{"formula": "tetragonal Pd8PbH4", "sg": "I4/mmm", "xc": "r2SCAN", "ρ_calc [g/cm^3]": 11.64, "ΔE vs. competing phases [meV atom⁻¹]": 8, "atomization energy per atom [eV/atom]": 3.62, "total DOS at the Fermi energy [per eV per atom]": 0.39}
{"formula": "monoclinic SnVO2", "sg": "C2/m", "xc": "r²SCAN+U", "elastic shear modulus [GPa]": 55, "elastic modulus (E) [GPa]": 146}
{"formula": "VFe", "sg": "Pm-3m", "xc": "PBEsol+DMFT at 600 K with a fixed double counting", "proportion of states on the magnetic ions at the poorer edge of the DMFT band gap, defined as 0 if the gap is absent or set by a broad band [%]": 0.00}
{"formula": "HgZn3Se4", "sg": "I-42m", "xc": "HSE06", "computed min. direct gap [eV]": 1.58, "computed band gap with SOC [eV]": 1.45, "ρ_calc [g/cm^3]": 6.03, "ΔE vs. competing phases [meV atom⁻¹]": 8}